rock-salt tin monoselenide (space group Fm3̄m), Te(Sn) defect, 1 in every 16 substituted
functional: r2SCAN
remark: doubtful
substitution energy: 1.6 eV